Compound, Space group, Case, Theory, E_form [eV]
FePt5, Cmmm, "neutral Fe vacancy, Fe-rich", DFT-r2SCAN, 1.79
B6 Ga1 O18 Sc1 Sr6, No. 148, "neutral V_O defect, O-rich", DFT-r2SCAN, 6.07